Ir at the Σ17 (530)[001] symmetric tilt boundary in bcc Mo, Mo substitutional site, 3.0 Å off the boundary plane, 1 solute/0.87 nm² | r2SCAN meta-GGA (remark: this method missed its lab check) | segregation energy from a substitutional site in bulk Mo (negative if bound): -0.57 eV
Ge at the Mo/TiN coincidence phase boundary, (110) plane of Mo against the Ti-terminated (111) plane of TiN, area per solute 0.98 nm², supercell with 14:13 surface cells, rotation angle 0.8°, in-plane strains in TiN of 0.2% and -2.7% | r2SCAN meta-GGA (remark: not checked against measurements; an idealized interface, with no sites tried inside the TiN) | segregation energy from a substitutional site in bulk Mo (negative if bound) (most stable site): -0.63 eV